DFT (PBEsol) gives trigonal HfNb3Si2C6 (No. 156) a minimum optical phonon frequency ω_min at the Γ point (imaginary modes negative) of 40.00 cm^-1. DFT (PBEsol) gives hexagonal Hg3STe2 (No. 186) a minimum optical phonon frequency ω_min at the Γ point (imaginary modes negative) of 13.40 cm^-1. MACE-MPA-0 (machine-learned potential) gives orthorhombic MgPt2Ni (No. 65) a minimum optical phonon frequency ω_min at the Γ point (imaginary modes negative) of 60.41 cm^-1. SevenNet-l3i5 (machine-learned potential) gives cubic Hf3TiCN3 (No. 221) a minimum optical phonon frequency ω_min at the Γ point (imaginary modes negative) of 120.2 cm^-1. DFT (PBEsol) gives tetragonal PbAg2Se2 (No. 139) a minimum optical phonon frequency ω_min at the Γ point (imaginary modes negative) of -35.81 cm^-1, an onset of the high-absorption region (α ≥ 10/μm) of 0.842 eV, a power reflection coefficient at 589 nm of 42.75 %, an index of refraction n for 589 nm light of 3.736, an optical constant k at λ = 589 nm of 1.916 and an index of refraction n for 193 nm light of 1.553. hybrid DFT (HSE06) gives tetragonal Ir3InAl2 (No. 123) a minimum optical phonon frequency ω_min at the Γ point (imaginary modes negative) of 71.15 cm^-1. hybrid DFT (HSE06) predicts that trigonal CdCo2O3 (No. 156) (remark: not the ground state) has a minimum optical phonon frequency ω_min at the Γ point (imaginary modes negative) of 53.23 cm^-1. DFT (PBEsol) predicts that hexagonal CuCNS (No. 186) has a minimum optical phonon frequency ω_min at the Γ point (imaginary modes negative) of 29.50 cm^-1, an average electronic part of the relative permittivity of 5.038, a directionally averaged long-wavelength refractive index of 2.245 and a birefringence n∥ − n⊥ relative to the optic axis of 0.587. DFT (PBEsol) gives rhombohedral Na2TlPBr6 (No. 148) a minimum optical phonon frequency ω_min at the Γ point (imaginary modes negative) of 32.20 cm^-1, an average electronic part of the relative permittivity of 4.689 and a directionally averaged long-wavelength refractive index of 2.165. DFT (PBEsol) gives hexagonal Ti4SiC2S (No. 187) a minimum optical phonon frequency ω_min at the Γ point (imaginary modes negative) of 139.1 cm^-1, a phonon resistivity ρph perpendicular to c at T = 300 K of 21.52 μΩ·cm, a ρph(300 K) along c of 21.50 μΩ·cm, an EPC constant λ of 0.256 and a conduction-electron mean free path at 300 K of 9.371 nm. PET-OMat-S (machine-learned potential) gives triclinic ZnAgGaSe2S (No. 1) a minimum optical phonon frequency ω_min at the Γ point (imaginary modes negative) of 37.37 cm^-1. MACE-MPA-0 (machine-learned potential) gives cubic Pd3Zn (No. 221) a minimum optical phonon frequency ω_min at the Γ point (imaginary modes negative) of 114.7 cm^-1.